Computed values

compound; symmetry; theory; result; experiment
TaTiNa2S4; P2/m; r2SCAN; "density 4.60 g/cm³; energy above competing phases 88 meV/atom; cohesive energy 4.72 eV/atom; states at Fermi level 0.30 per eV per atom"; -
CrV4CN4; Amm2; r2SCAN; "density 6.37 g/cm³; energy above competing phases 58 meV/atom; cohesive energy 5.94 eV/atom; states at Fermi level 0.15 per eV per atom"; -
Fe3Sn; Pm-3m; r2SCAN; "density 8.49 g/cm³; energy above competing phases 92 meV/atom; cohesive energy 4.22 eV/atom; states at Fermi level 0.39 per eV per atom"; -
Hg2HfCl6; C2/m; r2SCAN+rVV10; "density 4.98 g/cm³; cohesive energy 3.28 eV/atom"; -
ZrHfO4; I-4m2; r2SCAN; "density 6.51 g/cm³; energy above competing phases 41 meV/atom; cohesive energy 7.63 eV/atom"; -
MgCr2O4; Cmcm; r2SCAN+U; "density 4.87 g/cm³; energy above competing phases 97 meV/atom"; MgCr2O4 (spinel, Fd-3m): density 4.429 g/cm³
CaMg3CdB; P-3m1; r2SCAN; "density 3.14 g/cm³; energy above competing phases 150 meV/atom; cohesive energy 2.48 eV/atom; states at Fermi level 0.38 per eV per atom"; -
Tl5InP2O8; P1; r2SCAN+rVV10; "density 7.46 g/cm³; cohesive energy 4.47 eV/atom"; -
cubic perovskite CuLaO3; -; r2SCAN+rVV10; "density 7.41 g/cm³; energy above competing phases 16 meV/atom; cohesive energy 5.71 eV/atom"; -
BeHf; Cmcm; r2SCAN; "density 10.02 g/cm³; energy above competing phases 46 meV/atom; states at Fermi level 0.87 per eV per atom"; -
BiCaI; I4/mmm; r2SCAN+rVV10; "density 6.44 g/cm³; energy above competing phases 36 meV/atom; cohesive energy 3.27 eV/atom; states at Fermi level 0.16 per eV per atom"; -
CsTl3Te2O6; P21; r2SCAN+rVV10; "density 7.00 g/cm³; energy above competing phases 7 meV/atom; cohesive energy 3.67 eV/atom"; -